DFT results

Crystal  Space group  Case  Method  DOS within ~0.2 eV of E_F [states/eV per atom]
CaSb2  Cmcm  (100) surface, 6.8 Å film  r2SCAN  0.493
HfTa2C3  Cmcm  (001) surface, 4.5 Å film  rev-vdW-DF2  0.328
(001)-oriented modified-fluorite O2Ru surface  -  9.6 Å thick layer  RPBE  0.465
orthorhombic GeSiTi  No. 43  -  LDA  0.366